Computed values

Ni$_2$Cu$_4$Pd [P$\bar{1}$, triclinic] by EAM (force field) -> VRH shear modulus G 46.60 GPa, modulus of elasticity (Hill average) 124.2 GPa, ν$_{VRH}$ 0.332, polycrystalline longitudinal sound velocity 4.444 km s⁻¹, polycrystalline transverse sound velocity 2.227 km s⁻¹, elastic Debye temperature θ$_D$ 324.2 K
GaZn$_2$AuBa [I4mm, tetragonal] by MACE-MPA-0 (machine-learned potential) -> VRH shear modulus G 17.31 GPa, modulus of elasticity (Hill average) 46.03 GPa, elastic stiffness c11 75.30 GPa, elastic stiffness c12 20.87 GPa, elastic stiffness c13 39.31 GPa, elastic stiffness c33 56.03 GPa
Ti3S [P6322] by PBEsol -> VRH shear modulus G 33.83 GPa, modulus of elasticity (Hill average) 93.33 GPa, elastic stiffness c11 188.0 GPa, elastic stiffness c12 99.26 GPa, elastic stiffness c13 103.9 GPa, elastic stiffness c33 169.7 GPa
GeSi5C6 [P-4m2], on the lattice of SnSi5C6 by PET-MAD-S 1.6 (machine-learned potential) -> VRH shear modulus G 162.0 GPa, modulus of elasticity (Hill average) 366.5 GPa, elastic stiffness c11 410.9 GPa, elastic stiffness c12 -0.70 GPa, elastic stiffness c13 87.50 GPa, elastic stiffness c33 318.9 GPa
TaSi$_3$CGe$_3$ [P3m1, trigonal] by PET-OMAD-S (machine-learned potential) -> VRH shear modulus G 43.93 GPa, modulus of elasticity (Hill average) 115.1 GPa, elastic stiffness c11 170.1 GPa, elastic stiffness c12 85.23 GPa, elastic stiffness c13 52.37 GPa, elastic stiffness c33 187.7 GPa
Mn$_4$NbTi$_3$ [C2/m, monoclinic] by PET-OMat-S (machine-learned potential) -> VRH shear modulus G 64.29 GPa, modulus of elasticity (Hill average) 171.6 GPa, maximum phonon frequency at Γ (simulation cell) 285.6 cm⁻¹, relative energy vs. Fmmm ordering 2.217 meV per atom, ν$_{VRH}$ 0.335, polycrystalline longitudinal sound velocity 6.088 km s⁻¹
Al$_2$YLa [Fm$\bar{3}$m, cubic] by PET-OMat-S (machine-learned potential) -> VRH shear modulus G 33.55 GPa, modulus of elasticity (Hill average) 83.80 GPa, energy relative to the P4/mmm phase 6.89 meV per atom, ν$_{VRH}$ 0.249, polycrystalline longitudinal sound velocity 4.669 km s⁻¹, polycrystalline transverse sound velocity 2.700 km s⁻¹
CoNb$_5$Si$_2$ [P$\bar{4}$m2, tetragonal] by PET-OMat-S (machine-learned potential) -> VRH shear modulus G 67.97 GPa, modulus of elasticity (Hill average) 180.2 GPa, elastic stiffness c11 305.2 GPa, elastic stiffness c12 116.9 GPa, elastic stiffness c13 91.30 GPa, elastic stiffness c33 343.6 GPa
Mo$_2$Au$_2$O$_7$ [P$\bar{1}$, triclinic] by SevenNet-0 (machine-learned potential) -> VRH shear modulus G 10.59 GPa, modulus of elasticity (Hill average) 28.26 GPa, ν$_{VRH}$ 0.335, polycrystalline longitudinal sound velocity 2.553 km s⁻¹, polycrystalline transverse sound velocity 1.272 km s⁻¹, elastic Debye temperature θ$_D$ 168.3 K
AlZn$_3$Pt$_4$ [I4/mmm, tetragonal] by SevenNet-0 (machine-learned potential) -> VRH shear modulus G 26.31 GPa, modulus of elasticity (Hill average) 75.07 GPa, elastic stiffness c11 203.7 GPa, elastic stiffness c12 148.7 GPa, elastic stiffness c13 160.2 GPa, elastic stiffness c33 196.0 GPa
LaCo2Zn2 [I4/mmm], on the lattice of LaPt2Zn2 by MACE-MPA-0 (machine-learned potential) -> VRH shear modulus G 19.95 GPa, modulus of elasticity (Hill average) 49.80 GPa, elastic stiffness c11 61.37 GPa, elastic stiffness c12 23.51 GPa, elastic stiffness c13 21.45 GPa, elastic stiffness c33 44.87 GPa
InCoFe [P3m1, trigonal] by PET-OMat-S (machine-learned potential) -> VRH shear modulus G 43.02 GPa, modulus of elasticity (Hill average) 115.5 GPa, elastic stiffness c11 214.8 GPa, elastic stiffness c12 90.40 GPa, elastic stiffness c13 72.81 GPa, elastic stiffness c33 202.3 GPa
Al$_2$Cu$_2$GeO$_6$ [C2/m, monoclinic] by SevenNet-l3i5 (machine-learned potential) -> VRH shear modulus G 52.00 GPa, modulus of elasticity (Hill average) 137.6 GPa, ν$_{VRH}$ 0.323, polycrystalline longitudinal sound velocity 6.540 km s⁻¹, polycrystalline transverse sound velocity 3.347 km s⁻¹, elastic Debye temperature θ$_D$ 496.4 K
Ni$_3$FeMn$_2$ [P4/mmm, tetragonal] by MEAM (force field) -> VRH shear modulus G 63.64 GPa, modulus of elasticity (Hill average) 169.3 GPa, elastic stiffness c11 291.2 GPa, elastic stiffness c12 79.75 GPa, elastic stiffness c13 123.5 GPa, elastic stiffness c33 261.8 GPa
La2S2Te [P-3m1] by r2SCAN -> VRH shear modulus G 24.51 GPa, modulus of elasticity (Hill average) 64.33 GPa, elastic stiffness c11 88.57 GPa, elastic stiffness c12 50.73 GPa, elastic stiffness c13 40.19 GPa
Hf4AuZnC2 [P-6m2] by MACE-MPA-0 (machine-learned potential) -> VRH shear modulus G 61.68 GPa, modulus of elasticity (Hill average) 156.9 GPa, elastic stiffness c11 225.4 GPa, elastic stiffness c12 81.25 GPa, elastic stiffness c13 68.14 GPa, elastic stiffness c33 161.8 GPa
TlYbBr3 [Pm-3m], on the lattice of CsYbBr3 by PBEsol (remark: 4f levels left out) -> VRH shear modulus G 10.72 GPa, modulus of elasticity (Hill average) 27.73 GPa, elastic stiffness c11 54.11 GPa, elastic stiffness c12 6.56 GPa, elastic stiffness c44 5.87 GPa
Rb2PuCl6 [P-3m1] by PBEsol -> VRH shear modulus G 4.46 GPa, modulus of elasticity (Hill average) 12.07 GPa, elastic stiffness c11 28.17 GPa, elastic stiffness c12 10.31 GPa, elastic stiffness c13 7.06 GPa, elastic stiffness c33 20.49 GPa
CuAg$_2$AsTe$_4$ [I$\bar{4}$, tetragonal] by PET-MAD-S 1.6 (machine-learned potential) -> VRH shear modulus G 12.74 GPa, modulus of elasticity (Hill average) 34.93 GPa, elastic stiffness c11 57.76 GPa, elastic stiffness c12 42.69 GPa, elastic stiffness c13 39.12 GPa, elastic stiffness c33 50.20 GPa
SbSeBr (antimony selenide bromide) [P6$_3$mc, hexagonal] by r²SCAN+D3(BJ) -> VRH shear modulus G 13.08 GPa, modulus of elasticity (Hill average) 33.25 GPa, elastic stiffness c11 59.66 GPa, elastic stiffness c12 23.37 GPa, elastic stiffness c13 11.29 GPa
CaSrNI [R$\bar{3}$m, rhombohedral] by r2SCAN -> VRH shear modulus G 30.94 GPa, modulus of elasticity (Hill average) 77.02 GPa, elastic stiffness c11 99.62 GPa, elastic stiffness c12 34.68 GPa, elastic stiffness c13 23.30 GPa
LiNbCl$_6$ (lithium hexachloroniobate) [R$\bar{3}$, rhombohedral] by SevenNet-l3i5 (machine-learned potential) -> VRH shear modulus G 7.23 GPa, modulus of elasticity (Hill average) 17.35 GPa, elastic stiffness c11 16.16 GPa, elastic stiffness c12 1.91 GPa, elastic stiffness c13 7.12 GPa, elastic stiffness c33 28.85 GPa
Hf3Ru4Sb [R-3m] by SevenNet-0 (machine-learned potential) -> VRH shear modulus G 34.35 GPa, modulus of elasticity (Hill average) 97.41 GPa, elastic stiffness c11 252.2 GPa, elastic stiffness c12 181.3 GPa, elastic stiffness c13 162.6 GPa, elastic stiffness c33 258.4 GPa
MoHf$_4$N$_3$ [P6$_3$/mmc, hexagonal] by MACE-MPA-0 (machine-learned potential) -> VRH shear modulus G 93.28 GPa, modulus of elasticity (Hill average) 249.2 GPa, elastic stiffness c11 393.1 GPa, elastic stiffness c12 190.2 GPa, elastic stiffness c13 186.6 GPa, elastic stiffness c33 366.0 GPa
CsPdO6I [P312] by r2SCAN -> VRH shear modulus G 24.48 GPa, modulus of elasticity (Hill average) 64.09 GPa, elastic stiffness c11 145.2 GPa, elastic stiffness c12 69.19 GPa, elastic stiffness c13 20.34 GPa
Nb2Pt5Al [Pmmm] by PET-OMat-S (machine-learned potential) -> VRH shear modulus G 54.15 GPa, modulus of elasticity (Hill average) 150.6 GPa, ν$_{VRH}$ 0.391, polycrystalline longitudinal sound velocity 4.424 km s⁻¹, polycrystalline transverse sound velocity 1.872 km s⁻¹, elastic Debye temperature θ$_D$ 250.3 K
CdSe (cadmium(II) selenide) [P6$_3$/mmc, hexagonal] by LDA -> VRH shear modulus G 15.82 GPa, modulus of elasticity (Hill average) 43.76 GPa, ν$_{VRH}$ 0.383 [experiment: CdSe (P63mc): shear modulus 15 GPa (polycrystal, 298 K), Young's modulus 42 GPa, Poisson's ratio 0.37]
HgZn$_2$SSe$_2$ [Cmc2$_1$, orthorhombic] by MACE-MPA-0 (machine-learned potential) -> VRH shear modulus G 21.29 GPa, modulus of elasticity (Hill average) 56.46 GPa, ν$_{VRH}$ 0.326, polycrystalline longitudinal sound velocity 3.751 km s⁻¹, polycrystalline transverse sound velocity 1.907 km s⁻¹, elastic Debye temperature θ$_D$ 218.7 K
MgBeGe$_2$As$_4$ [I$\bar{4}$2m, tetragonal] by PET-MAD-S 1.6 (machine-learned potential) -> VRH shear modulus G 34.60 GPa, modulus of elasticity (Hill average) 87.65 GPa, elastic stiffness c11 96.82 GPa, elastic stiffness c12 44.28 GPa, elastic stiffness c13 48.26 GPa, elastic stiffness c33 88.57 GPa
ZrLi$_3$NaSe$_2$S$_2$ [Cmm2, orthorhombic] by PET-MAD-S 1.6+D3(BJ) (machine-learned potential) -> VRH shear modulus G 8.31 GPa, modulus of elasticity (Hill average) 22.27 GPa, ν$_{VRH}$ 0.341, polycrystalline longitudinal sound velocity 3.630 km s⁻¹, polycrystalline transverse sound velocity 1.786 km s⁻¹, elastic Debye temperature θ$_D$ 203.3 K
spinel nickel orthogermanate by r2SCAN -> VRH shear modulus G 89.00 GPa, modulus of elasticity (Hill average) 234.0 GPa, elastic stiffness c11 319.9 GPa, elastic stiffness c12 156.1 GPa, elastic stiffness c44 94.08 GPa, maximum site-projected spin moment 1.677 μ_B [experiment: ordered moment 2.2 μB (cubic, for Ni, 4.2 K)]
LiSrAs [P6$_3$/mmc, hexagonal] by PBEsol -> VRH shear modulus G 35.68 GPa, modulus of elasticity (Hill average) 83.82 GPa, elastic stiffness c11 99.67 GPa, elastic stiffness c12 18.17 GPa, elastic stiffness c13 23.04 GPa